First-principles data

tetragonal Ga1 Nb1 Zr1 (No. 129) by DFT-r2SCAN => average volume per atom 18.9 A^3/atom
CaY5Ag3 (Amm2) by DFT-r2SCAN => average volume per atom 27.8 A^3/atom